CuO, (101) surface slab, ≈8 Å thick, O → S substitution at the outermost O sites by GGA-PBE → density of states within about 0.2 eV of the Fermi level 0.415 states/eV per atom, spin polarisation near the Fermi level 2.13 %, largest spin moment on one atom 0.357 μB
trigonal MoSeTe (space group P3m1), neutral Te vacancy defect (VTe) (site 1 of 4), vs. pure elements, 36 atoms/cell by rev-vdW-DF2 → formation energy 2.46 eV